Al3P2As [Imm2], on the lattice of Ga3P2As
functional: PBEsol
hole eff. mass (directional harmonic avg.): 0.352 mₑ

rhombohedral NiFeO₃ [R32]
functional: PBEsol
net magnetic moment μ: 0.0 μB per atom

MoP [P-6m2], -3% biaxial strain in the (0001) plane
functional: PBEsol
out-of-plane strain normal to (0001): 2.105 %

trigonal Ga₃Al₃N₅P [P3m1]
functional: PET-OMat-S (machine-learned potential)
volume per atom: 12 A^3/atom

tetragonal GaAl₂Sb₃ [I4̄m2], [001] axis strained uniaxially by -1%
functional: PBE0
calculated band gap: 2.0 eV

alpha-sodium disulfide, [112̄0] axis strained uniaxially by +3%
functional: PBE
electron band mass: 0.36 mₑ

MnPtNi6 [P4/mmm], +1% uniaxial strain along [110]
functional: MACE-MPA-0 (machine-learned potential)
volume per atom: 12 A^3/atom

MgCd2ZnO4 [P3m1]
functional: r²SCAN
calculated band gap: 0.6 eV

tetragonal TaTi₄C₅ [I4/mmm], under biaxial strain of +1.6% in the (100) plane
functional: PBE
unit-cell parameter c: 22.14 angstrom
mass density: 6.729 g/cm^3
mean NN distance: 2.175 angstrom
minimum distance from Ti to its nearest neighbors: 2.149 angstrom
distance from titanium to the furthest atom in its first coordination sphere: 2.285 angstrom
out-of-plane strain normal to (100): -0.846 %

monoclinic Ir₂Au₂Ga₃Al₃ [Pm], [001] axis strained uniaxially by +0.8%
functional: LDA
lattice parameter a: 5.170 angstrom
lattice parameter b: 4.216 angstrom
unit-cell parameter c: 7.411 angstrom
mass density: 10.99 g/cm^3
mean NN distance: 2.510 angstrom
minimum distance from Au to its nearest neighbors: 2.469 angstrom

Zr2Si3C4Ge [P3m1]
functional: rev-vdW-DF2
density of states within about 0.2 eV of the Fermi energy: 0.174 states/eV per atom

trigonal CdZnSe₂ [P3m1]
functional: PET-OMAD-S (machine-learned potential)
volume per atom: 25 A^3/atom

monoclinic Y₂Sc₃AlN₆ [Cm]
functional: r²SCAN
hole eff. mass (directional harmonic avg.): 0.517 mₑ

GeSi2 [P3m1], -2.4% biaxial strain in the (11-20) plane, other dimensions held
functional: Tersoff (force field)
softest optical mode frequency at q = 0 (negative if unstable): 103.3 cm^-1

L10 PtZn [P4/mmm]
functional: LDA
density of states within about 0.2 eV of the Fermi energy: 0.207 states/eV per atom
mean Fermi speed: 11.80 10⁵ m/s

tetragonal Mg₂HgSeTe₂ [I4̄m2], +3.6% biaxial (001) strain at constant perpendicular cell length
functional: PBE
strain energy per atom: 20.03 meV/atom
average in-plane normal stress (+ tensile, − compressive): 2.578 GPa